adsorbate-free AlN(10-10), reaction GeH4(g) → GeH3* + H* (dissociative adsorption; GeH3 goes to the N atom and H to the Al atom) at two bonded surface atoms (bare Al and bare N), 1.23 nm² cell
functional: ωB97M-V//r2SCAN+rVV10
remark: r2SCAN+rVV10 missed its lab check on barriers
activation energy from the adsorbed state: 0.36 eV
ETS − E(separated reactants): -0.21 eV
ΔE‡_rev: 1.87 eV

HfF4(100) surface, ligand transfer F* + TiCl4 → Cl* + TiFCl3, which hands Cl to a top Hf atom (originally bonded to 6 F; already with 2 Cl in place of as many F), 1.52 nm² cell
functional: HSE06-D3(BJ)//r2SCAN+rVV10
remark: r2SCAN+rVV10 missed its lab check on barriers; a higher saddle may lie on the way; other bonds change too; the barrier may be largely the molecule's release from another site; the saddle may be that of another motion
activation energy from the adsorbed state: 0.63 eV
ETS − E_separated reactants: -0.22 eV
reverse activation barrier relative to the adsorbed products: 0.26 eV
Ea,overall (largest rise from any state to a later one, incl. desorption): 1.48 eV

a-Si3N4 with coverages of 4.3 nm⁻² for F and 4.3 nm⁻² for NH, etch step (*N)2(*NH)SiF + COF2(g) → (*N)2SiF2 + *NH(COF) (COF2 breaking the Si-N back bond (to *NH)), at the Si that starts bonded to F at 1.59, N at 1.69, N at 1.80 and N at 1.84 Å, whose 1.69 Å bond breaks, 1.16 nm² cell
functional: RPBE//r2SCAN+rVV10
remark: r2SCAN+rVV10 missed its lab check on barriers; its edge-sharing tetrahedra may be unusually reactive; one patch of a glass that a learned potential made; one site of one small amorphous model; the path runs on past a lower adduct; the surface is metastable, as it has a lower form
activation energy from the adsorbed state: 2.23 eV
energy of the transition state with respect to the infinitely separated reactants: 2.32 eV
reverse activation energy from an intermediate: 0.92 eV
ΔE‡_overall (maximum of Ej − Ei with state j after state i): 2.32 eV

(010)-oriented β-Ga2O3 with a hydroxylated surface, 5.8 terminal and 5.8 bridge-bonded OH per nm², reaction O-H* + GaMe2(OiPr) → O-GaMe(OiPr)* + CH4 (first ligand exchange), 1.37 nm² cell
functional: ωB97M-V//r2SCAN+rVV10
remark: r2SCAN+rVV10 missed its lab check on barriers; a higher saddle may lie on the way; other bonds change too
activation energy from the adsorbed state: 1.44 eV
ETS − E(separated reactants): -0.60 eV
Ea,rev (from adsorbed products): 2.02 eV
Ea,overall incl. desorption (largest energy increase from any state to a later one): 1.44 eV

bare monoclinic-phase ZrO2(-111), reaction ZnEt2 → ZnEt* + Et* (dissociative adsorption), 1.33 nm² cell
functional: HSE06-D3(BJ)//r2SCAN+rVV10
remark: r2SCAN+rVV10 missed its lab check on barriers; a lower path may exist; the saddle may be that of another motion
activation energy from the adsorbed state: 0.65 eV
barrier height measured from the separated reactants: -1.02 eV
barrier ΔE‡ to the back reaction: 0.08 eV
largest energy rise from any state to any later state along the reaction coordinate: 0.65 eV

α-cristobalite SiO2(101) with 4.9 single silanols per nm², reaction O-Ga(NMe2)2* + H → O-Ga(NMe2)(NMeCH2)* + H2 (hydrogen abstraction by a radical; following O-H* + Ga(NMe2)3 → O-Ga(NMe2)2* + HNMe2; the grafted Ga is bonded to one O and one OH of the surface), 1.63 nm² cell
functional: rev-vdW-DF2//r2SCAN+rVV10
remark: not checked against measurements
activation energy from the adsorbed state: -0.03 eV
ETS − E(separated reactants): -0.13 eV
Ea,rev (from adsorbed products): 0.52 eV

Si(001) 2x1 (rest of the surface covered with Cl), reaction P(SiH3)3(g) → P(SiH3)2* + SiH3* (dissociative adsorption) at the two atoms of one dimer (bare Si and bare Si), 2.36 nm² cell
functional: HSE06-D3(BJ)//r2SCAN+rVV10
remark: r2SCAN+rVV10 missed its lab check on barriers
activation energy from the adsorbed state: 0.32 eV
barrier height measured from the separated reactants: -1.38 eV
barrier ΔE‡ to the back reaction: 1.16 eV
largest energy rise from any state to any later state along the reaction coordinate: 0.32 eV

MgCl2(10-14) surface, ligand transfer Cl* + CH3COOH → CH3COO* + HCl, which hands CH3COO to a top Mg atom (originally bonded to 5 Cl), 1.56 nm² cell
functional: ωB97M-V//r2SCAN+rVV10
remark: r2SCAN+rVV10 missed its lab check on barriers
activation energy from the adsorbed state: 0.76 eV
ETS − E_separated reactants: -0.37 eV
reverse activation barrier relative to the adsorbed products: 0.03 eV
Ea,overall (largest rise from any state to a later one, incl. desorption): 1.14 eV

hydroxylated monoclinic HfO2(-111), with 2.3 terminal OH and 2.3 bridging OH per nm², reaction O-H* + O-InMe2* → (O)2InMe* + CH4 (later ligand exchange; following O-H* + InMe3 → O-InMe2* + CH4; the grafted In is bonded to one O and one OH of the surface), 1.31 nm² cell
functional: RPBE//r2SCAN+rVV10
remark: r2SCAN+rVV10 missed its lab check on barriers
barrier height ΔE‡: 1.54 eV
activation barrier for the reverse reaction, starting from the adsorbed products: 1.30 eV

chlorine-passivated Si0.5Ge0.5(100)-2×1 surface with a single Cl bonded to every dimer atom, etch step (*Ge)2SiCl2 + H(g) → (*Ge)SiHCl2 + *Ge• (H• breaking the Si-Ge back bond, from the Si side; once the site has reacted with 1 Cl2), at a site with one Si that starts bonded to Cl at 2.03, Cl at 2.09, Ge at 2.37 and Ge at 2.43 Å, whose 2.43 Å bond breaks, 1.22 nm² cell
functional: rev-vdW-DF2//r2SCAN+rVV10
remark: r2SCAN+rVV10 missed its lab check on barriers; a lower path may exist; for an etchant aimed at that atom, though a free one may go elsewhere; includes the strain of a crowded layer; one random arrangement of the alloy; semilocal DFT tends to lower or remove radicals' barriers; the saddle may be that of another motion
activation energy from the adsorbed state: 0.04 eV
energy of the transition state with respect to the infinitely separated reactants: -0.03 eV
backward activation energy Ea,b: 1.65 eV
ΔE‡_overall (maximum of Ej − Ei with state j after state i): 0.04 eV

clean Ge(001)-2×1, reaction AsH2C(CH3)3(g) → AsHC(CH3)3* + H* (dissociative adsorption; AsHC(CH3)3 goes to the Ge atom and H to the Sn atom) at neighbouring atoms of two dimers in one row (bare Ge and bare Sn), 2.56 nm² cell
functional: r2SCAN+rVV10
remark: this method missed its lab check on barriers
activation energy from the adsorbed state: 0.73 eV
ETS − E(separated reactants): -0.52 eV
ΔE‡_rev: 0.72 eV

amorphous phase of La2Si2O7, reaction Si-O + NH3 → Si-NH2 + H-O of one molecule with one Si-O bond, mean over 2 typical bonds
functional: r2SCAN+rVV10
remark: barely checked against measurements; a learned potential made the glass; probably about 0.2 eV too low, to judge by coupled cluster on molecules; the search is unsure in glasses with a metal; at some sites the attacked bond doesn't fully break; a higher saddle may lie on the way; includes the molecule's move from another atom, where it may react more easily
activation barrier ΔE‡ referenced to the molecule's most stable precursor state at the bond: 1.82 eV

tetragonal SrTiO3(001) (clean, SrO-terminated), etch step PF3(g) → F (on 3 Sr and 1 Ti) + PF2 (on 1 O and 2 Sr), with the surface's Ti-O, Sr-O and Sr-O parted (PF3 breaking its P-F bond), 1.21 nm² cell
functional: ωB97M-V//r2SCAN+rVV10
remark: not checked against measurements; the path starts from an adduct; the saddle covers only a later part of the step; the saddle may be that of another motion
activation energy from the initial state: 0.09 eV
ETS − E_separated reactants: -2.76 eV
maximum energy climb along the reaction path, from any state to a later one: 0.09 eV

NH2/OH/NH-terminated a-Si2N2O (1.7, 3.4 and 3.4 groups/nm², respectively), etch step (*O)SiF3 + HF(g) → *OH + SiF4(g) (HF breaking the last Si-O back bond, with a neighbouring group of the surface as the proton's relay; once the site has reacted with 2 HF; the site also has a dative bond to *NH2), at the Si that starts bonded to F at 1.64, F at 1.64, F at 1.67, N at 1.74 and O at 1.77 Å, whose 1.77 Å bond breaks, 1.18 nm² cell
functional: r2SCAN+rVV10
remark: this method missed its lab check on barriers; a higher saddle may lie on the way; its edge-sharing tetrahedra may be unusually reactive; one patch of a glass that a learned potential made; one site of one small amorphous model; other bonds change too; the reference surface relaxed to a lower form; the surface is metastable, as it has a lower form
activation energy from the adsorbed state: 1.35 eV
energy of the transition state with respect to the infinitely separated reactants: 0.48 eV
Ea,rev (from adsorbed products): 1.04 eV

MgF2(110) surface, ligand transfer F* + AlCl(CH3)2 → Cl* + AlF(CH3)2, which hands Cl to a top Mg atom (originally bonded to 5 F), 1.58 nm² cell
functional: ωB97M-V//r2SCAN+rVV10
remark: r2SCAN+rVV10 missed its lab check on barriers; no saddle was found; the ligand ends on another atom
activation energy from the adsorbed state: 2.02 eV

H-covered Ge(110), reaction GeH3SiH3(g) + H* → GeH3* + SiH4(g) (exchange with a surface group; the molecule's Ge atom gives one of its own H atoms to the leaving group, and takes the surface's) at a surface Ge atom, 1.36 nm² cell
functional: ωB97M-V//r2SCAN+rVV10
remark: not checked against measurements
activation energy from the adsorbed state: 1.55 eV
ETS − E(separated reactants): 1.24 eV
Ea,rev (from adsorbed products): 1.83 eV
Ea,overall incl. desorption (largest energy increase from any state to a later one): 1.55 eV

amorphous phase of LaAlO3, reaction Al-O + H2 → Al-H + H-O of one molecule with one Al-O bond, at one 1.78 Å bond picked as typical, with the attacked Al bonded to 4 O, and the leaving O to 2 Al and 1 La at angles of 114° and 122° to the bond
functional: r2SCAN on r2SCAN+rVV10 geometries
remark: barely checked against measurements; a learned potential made the glass; other bonds change too; probably about 0.2 eV too low, to judge by coupled cluster on molecules; the search is unsure in glasses with a metal; includes the molecule's move from another atom, where it may react more easily
activation barrier ΔE‡ referenced to the molecule's most stable precursor state at the bond: 2.01 eV

amorphous phase of ZnSnO3, reaction Zn-O + H2 → Zn-H + H-O of one molecule with one Zn-O bond, at one 2.07 Å bond picked as typical, with the attacked Zn bonded to 4 O, and the leaving O to 3 Zn and 1 Sn at angles of 80°, 109° and 125° to the bond
functional: r2SCAN+rVV10
remark: barely checked against measurements; a learned potential made the glass; other bonds change too; probably about 0.2 eV too low, to judge by coupled cluster on molecules; the search is unsure in glasses with a metal; reducing the cations instead may be far more favourable; includes the molecule's move from another atom, where it may react more easily; a higher saddle may lie on the way
activation barrier ΔE‡ referenced to the molecule's most stable precursor state at the bond: 1.18 eV

hydroxylated anatase TiO2(001) with 4.7 terminal OH/nm², reaction O-H* + Ti(C5Me5)(OMe)3 → O-Ti(OMe)3* + C5Me5H (first ligand exchange), 1.28 nm² cell
functional: HSE06-D3(BJ)//r2SCAN+rVV10
remark: r2SCAN+rVV10 missed its lab check on barriers; a barrierless path may exist; a lower path may exist
activation energy from the adsorbed state: 1.63 eV
ETS − E(separated reactants): 0.13 eV
Ea,rev (from adsorbed products): 0.71 eV
Ea,overall incl. desorption (largest energy increase from any state to a later one): 1.63 eV

ScF3(100) at its fivefold site, ligand transfer F* + SnCl4 → Cl* + SnFCl3, which hands Cl to a top Sc atom (originally bonded to 5 F), 1.62 nm² cell
functional: r2SCAN+rVV10
remark: this method missed its lab check on barriers; no saddle was found
activation energy from the adsorbed state: 2.04 eV
Ea,overall (largest rise from any state to a later one, incl. desorption): 2.04 eV

otherwise uncovered (110) surface of InP, reaction Ga(CH3)2* → GaCH3* + CH3* (decomposition of an adsorbed fragment; the group's CH3 moves to a surface In atom that is bonded to its site, and its Ga atom bonds to a surface P atom that is two bonds from its site) at two bonded surface atoms (In-CH3 and P-Ga(CH3)2), 1.47 nm² cell
functional: r2SCAN+rVV10
remark: this method missed its lab check on barriers
forward reaction barrier, Ea,fwd: 0.77 eV
ΔE‡_rev: 0.43 eV

adsorbate-free InSb(110), reaction GaCl3(g) → GaCl2* + Cl* (dissociative adsorption; GaCl2 goes to the Sb atom and Cl to the In atom) at two bonded surface atoms (bare In and bare Sb), 1.80 nm² cell
functional: RPBE//r2SCAN+rVV10
remark: r2SCAN+rVV10 missed its lab check on barriers
activation energy from the adsorbed state: 0.66 eV
ETS − E(separated reactants): -0.34 eV
ΔE‡_rev: 0.22 eV

bare Au(111) surface, reaction AlMe3 → AlMe2* + Me* (dissociative adsorption), 1.16 nm² cell
functional: RPBE//r2SCAN+rVV10
remark: r2SCAN+rVV10 missed its lab check on barriers
activation energy from the adsorbed state: -0.01 eV
ETS − E(separated reactants): 0.50 eV
ΔE‡_rev: 0.22 eV
overall barrier height, largest energy difference between any state and a later, higher one: 0.51 eV

β-ZrF4(100) with one additional formula unit of ZrF4, ligand transfer F* + AlCl(CH3)2 → Cl* + AlF(CH3)2, which hands Cl to the added Zr atom (originally bonded to 6 F; already with 1 Cl in place of as many F), 1.54 nm² cell
functional: ωB97M-V//r2SCAN+rVV10
remark: r2SCAN+rVV10 missed its lab check on barriers; a lower path may exist
activation energy from the adsorbed state: 0.92 eV
ETS − E_separated reactants: -0.66 eV
reverse activation barrier relative to the adsorbed products: 0.71 eV

amorphous SiBCN (hydrogen content 8 at.%, cell composition Si28B24N54C8H10), reaction B-N + CH3OH → B-OCH3 + H-N of one molecule with one B-N bond, at one 1.45 Å bond picked for a low transition state, with the attacked B bonded to 3 N, and the leaving N to 1 H and 2 B at angles of 104° and 118° to the bond
functional: r2SCAN on r2SCAN+rVV10 geometries
remark: barely checked against measurements; the glass is a bond-switching model; this glass's gap and easiest reactions may be those of defects; probably about 0.2 eV too low, to judge by coupled cluster on molecules; next to no barrier is left with zero-point energy; the attacked bond doesn't fully break
activation barrier ΔE‡ referenced to the molecule's most stable precursor state at the bond: 0.06 eV

hydroxylated α-Al2O3 (0001) with a bridging OH density of 15.3 nm⁻², reaction O-H* + Ti(C5Me5)(OMe)3 → O-Ti(C5Me5)(OMe)2* + MeOH (first ligand exchange), 1.37 nm² cell
functional: RPBE//r2SCAN+rVV10
remark: r2SCAN+rVV10 missed its lab check on barriers
activation energy from the adsorbed state: 1.72 eV
barrier height measured from the separated reactants: 2.33 eV
overall ΔE‡ including the desorption step (greatest rise from any state to any that follows it): 2.33 eV

amorphous phase of GeO2, reaction Ge-O + NH3 → Ge-NH2 + H-O of one molecule with one Ge-O bond, at one 1.76 Å bond picked as typical, with the attacked Ge bonded to O at 1.76, O at 1.76, O at 1.76 and O at 1.77 Å, and the leaving O to 2 Ge at an angle of 126° to the bond
functional: r2SCAN on r2SCAN+rVV10 geometries
remark: barely checked against measurements; a learned potential made the glass; other bonds change too; probably about 0.2 eV too low, to judge by coupled cluster on molecules; the highest of 2 saddles; includes the molecule's move from another atom, where it may react more easily; a higher saddle may lie on the way
activation barrier ΔE‡ referenced to the molecule's most stable precursor state at the bond: 1.95 eV

adsorbate-free GaAs(110), reaction AsH2C(CH3)3(g) → AsHC(CH3)3* + H* (dissociative adsorption; AsHC(CH3)3 goes to the Ga atom and H to the As atom) at two top atoms that face each other across a trough (bare Ga and bare As), 1.35 nm² cell
functional: ωB97M-V//r2SCAN+rVV10
remark: r2SCAN+rVV10 missed its lab check on barriers
activation energy from the adsorbed state: 0.87 eV
ETS − E(separated reactants): -0.17 eV
ΔE‡_rev: 0.34 eV

amorphous hydrogenated silicon with 10 at.% hydrogen content (simulated as H12Si108), reaction Si-H + CH3OH → Si-OCH3 + H2 of one molecule with one Si-H bond, at one 1.49 Å bond picked as typical, with the attacked Si bonded to 1 H and 3 Si, and the leaving H to 1 Si
functional: PBE0-D3(BJ) on r2SCAN+rVV10 geometries
remark: barely checked against measurements; a learned potential made the glass; probably about 0.2 eV too low, to judge by coupled cluster on molecules
activation barrier ΔE‡ referenced to the molecule's most stable precursor state at the bond: 2.27 eV

otherwise uncovered (110) surface of GaSb, reaction AsH2C(CH3)3(g) + CH3* → AsHC(CH3)3* + CH4(g) (exchange with a surface group; the molecule's H atom bonds to the surface group's C atom, and the rest of the molecule stays on the surface) at a surface Ga atom, a neighbouring Sb bears H, 1.58 nm² cell
functional: r2SCAN+rVV10
remark: not checked against measurements
activation energy from the adsorbed state: 1.25 eV
ETS − E(separated reactants): 0.21 eV
Ea,rev (from adsorbed products): 1.34 eV

clean InAs(110), reaction NH3(g) → NH2* + H* (dissociative adsorption; NH2 goes to the In atom and H to the As atom) at two bonded surface atoms (bare In and bare As), 1.57 nm² cell
functional: ωB97M-V//r2SCAN+rVV10
remark: r2SCAN+rVV10 missed its lab check on barriers
activation energy from the adsorbed state: 2.28 eV
ETS − E(separated reactants): 1.12 eV
ΔE‡_rev: 0.63 eV

amorphous sp²-bonded BN, reaction B-N + HCl → B-Cl + H-N of one molecule with one B-N bond, at one 1.44 Å bond picked for a low transition state, with the attacked B bonded to 3 N, and the leaving N to 3 B at angles of 106° and 112° to the bond
functional: PBE0-D3(BJ) on r2SCAN+rVV10 geometries
remark: barely checked against measurements; the glass is a bond-switching model; probably about 0.2 eV too low, to judge by coupled cluster on molecules; the highest of 2 saddles; next to no barrier is left with zero-point energy
activation barrier ΔE‡ referenced to the molecule's most stable precursor state at the bond: 0.05 eV